Calculated properties

With HSE06-D3(BJ)//r²SCAN+rVV10, we obtain for the reaction O-AlMe(OiPr)* + H → O-Al(OiPr)* + CH4 (ligand's removal by a hydrogen atom; following O-H* + AlMe2(OiPr) → O-AlMe(OiPr)* + CH4; the grafted Al is bonded to one O and one OH of the surface) on SiO₂(101) surface (α-cristobalite) bearing 4.9 OH/nm² as single silanols (periodic surface cell, 1.63 nm²) (remark: not checked against measurements) an activation barrier (from the adsorbed state) of 0.81 eV, a transition-state energy (relative to the separated reactants) of 0.84 eV, a reverse barrier (from the adsorbed products) of 1.88 eV and an overall barrier (largest rise from any state to a later one, desorption included) of 0.84 eV. Calculations on the etch step (*Si)2(*SiH)SiF + HF(g) + HF(g) → (*Si)2SiF2 + *SiH2 + HF(g) (HF breaking the Si-Si dimer bond, with a second HF as the proton's relay) on dimer-reconstructed Si(100)-(2×1) surface with each dimer atom capped by one H (1.18 nm^2 surface supercell) with rev-vdW-DF2//r²SCAN+rVV10 (remark: r2SCAN+rVV10 missed its lab check on barriers) yield an activation barrier (from the adsorbed state) of 1.29 eV and a transition-state energy (relative to the separated reactants) of 0.65 eV.